DFT results

Calculations on an ordered monolayer of the silanetriol C11H26O4Si (O-H* + R-Si(OH)3 → O-Si(OH)2R* + H2O, R = 11-hydroxyundecyl) on (101)-oriented α-cristobalite SiO2 with 4.9 × 10¹⁴ single ≡Si-OH groups per cm² (coverage 4.9 molecules nm⁻², 2 per surface cell) with optB88-vdW on rev-vdW-DF2 geometries (remark: this kind of calculation missed its lab check; such changes were mostly too negative; the silanes aren't cross-linked) yield a change in work function on coating (the step in the vacuum level, with no band bending) of 1.10 eV.
Calculations on a Cl atom (bonded to Zr of the surface; accepting 2 H bonds from O) of reacted HCl (split into Cl (on Zr) and H (on O)) on hydroxylated monoclinic ZrO2(-111), with 4.5 bridging OH per nm² (coverage 0.75 per nm²) with PBEsol ΔSCF on r2SCAN+rVV10 geometries (remark: not checked against measurements; other products may be lower) yield a core-level Cl 2p3/2 binding-energy shift (relative to Cl bonded to H in gaseous HCl) of -4.43 eV.
With DFT-PBEsol, we obtain for rutile-phase TiO2 doped substitutionally with 1 Mg in place of Ti and interstitially with 2 H per 8 formula units (lowest-energy arrangement identified, zero stress, space group Cm (No. 8)) (remark: not checked against measurements) a lowest zone-center optical phonon (26-atom cell, no LO-TO splitting) of 65 cm-1 and a highest zone-center optical phonon (26-atom cell, no LO-TO splitting) of 3212 cm-1.
Calculations on Sc,Nb-codoped polar orthorhombic HfO2 (Pca2₁) with 12.5% Sc and 12.5% Nb on the cation sites (at zero stress, single quasirandom Hf24Sc4Nb4O64 supercell without domain walls, tensor axes: 1 long axis, 3 along P (P = 0 in fluorite)) with DFT-PBEsol (remark: not checked against measurements) yield an elastic constant C44 of 86 GPa, an elastic constant C55 of 86 GPa and an elastic constant C66 of 126 GPa.
With rev-vdW-DF2, we obtain for an adlayer of SiH3 on Cu(111) (0.9 nm² cell) (remark: at best metastable in rev-vdW-DF2) a work function (8.9 per nm²) of 4.81 eV and a mean Bader charge per adsorbate (8.9 per nm²) of 0.00 e.
With r2SCAN+rVV10, we obtain for an Fe atom adsorbed on divacancy-defective free-standing graphene (at the energy maximum along the penetration reaction coordinate) (remark: the spin state depends on the k-mesh) a Hirshfeld moment of Fe of 3.22 μB and a net spin moment of 4 μB.
Calculations on Nb on W's site in amorphous W2N (mean over sites) with PBEsol on r2SCAN geometries (remark: not checked against measurements; a learned potential made the glass) yield a substitution energy (against bulk Nb and bulk W) of -0.57 eV.
With r2SCAN with semicore states, we obtain for an In atom (bonded to 6 O at 2.08 to 2.40 Å) in a-InGaZnO4 cooled at a rate of 270 × 10¹² K/s (defect-free quenched configuration #8) (remark: such values missed their lab check, which had only other elements; a learned potential made the glass) a quadrupole coupling C_Q of ¹¹⁵In of 184 MHz.
With r2SCAN + a wind-force scattering model, we obtain for the jump of one host Zr atom into a neighboring Zr vacancy in Al3Zr (space group I4/mmm) (4.09 Å jump with fractional vector 0, 0, -0.24, D023 structure) (remark: this method missed its lab check; may depend on the cell's size; the crystal distorts easily, so it may depend on the cell; another atom leaves its site on the way; its sign is often wrong in transition metals) an electron-wind coefficient K, the wind's effective charge times the resistivity (negative if pushed along the electron flow) (current along the jump) of -311 μΩ cm.
Calculations on an In atom (bonded to 6 O at 2.08 to 2.52 Å) in a-InGaZnO (In:Ga:Zn = 10:1:1) (defect-free quenched configuration #3) with DFT-r2SCAN (remark: such values missed their lab check, which had only other elements; a learned potential made the glass) yield a quadrupole coupling C_Q of ¹¹⁵In of -233 MHz and a field-gradient asymmetry η of 0.55.
Calculations on polar orthorhombic (Pca21) HfO2 with Zn on 9.38% of the cation sites and compensating vacancies on 4.69% of the O sites (stress-free, one quasi-random Hf29Zn3O61 cell, single domain, axis 1 the long one and 3 along the polarization as counted from fluorite) with DFT-r2SCAN (remark: not checked against measurements) yield an elastic constant C44 of 70 GPa, an elastic constant C55 of 69 GPa and an elastic constant C66 of 95 GPa.
Calculations on the gas-phase ligand exchange MoO2Cl2 + Al(N(CH3)2)3 → MoO2(N(CH3)2)Cl + Al(N(CH3)2)2Cl with PBE0-D3(BJ)//ωB97X-D3(BJ) (remark: not checked against measurements) yield a transition-state enthalpy at 298 K (relative to the separated reactants, singlet path, step 1 of 2) of -58.0 kJ/mol.